Formula, Space group, Theory, Remark, Magnetic moment [μB/atom]
Sr3GaP3, Cmce, r2SCAN+rVV10, -, 0.0
Ta4VC5, I4/m, DFT-r2SCAN, -, 0.0
Li2PdH2, I4/mmm, DFT-r2SCAN, -, 0.0
CaDyNi4, F-43m, DFT-r2SCAN, 4f moments left out, 0.0